First-principles data

Within HSE06, FeNiPt8 (P2/m) is found to have an electronic density of states near the Fermi level (within about 0.4 eV) of 0.546 states/eV per atom, a spin polarization ratio near the Fermi energy of -34.76 % and a maximum local spin moment of 3.601 μB. Within rev-vdW-DF2, Mo₃AsP₂ (No. 190) is found to have an electronic density of states near the Fermi level (within about 0.4 eV) of 0.434 states/eV per atom and a ΔE_mix vs. P6̄m2 MoP and P6̄m2 MoAs of 20.67 meV/atom. Within LDA, Fe₂BaP₂ (No. 139) is found to have an electronic density of states near the Fermi level (within about 0.4 eV) of 0.581 states/eV per atom. Within WC, TiHfB₄ (No. 191) (periodic 1/1 multilayer) (remark: doubtful: the average over energy may be far from the value at the Fermi level itself, and can even change the other way) is found to have an electronic density of states near the Fermi level (within about 0.4 eV) of 0.126 states/eV per atom.